cubic Nb3 W5 [#229], neutral vacancy on the W sublattice (VW) (next to 8 W), 32 atoms per supercell by r2SCAN+rVV10 -> density of states within about 0.4 eV of the Fermi level 0.657 states/eV per atom
monoclinic Cd1 Hg2 Te3 [#6], substitutional Ga on the Hg site (GaHg) (site 3 of 4), 1-in-8 replacement by PET-MAD-S 1.6+D3(BJ) (machine-learned potential) -> substitution energy -0.42 eV
ZrGa2-type TiAl2, substitutional Sb on the Al site (SbAl) (site 1 of 3), 1-in-24 replacement by DFT-LDA (remark: doubtful: it includes the strain energy of another functional's geometry) -> substitution energy 0.97 eV
monoclinic Ba1 C1 F1 [#12] by PET-MAD-S 1.6 (machine-learned potential) -> lowest optical phonon at the zone centre (negative if imaginary) 61.06 cm⁻¹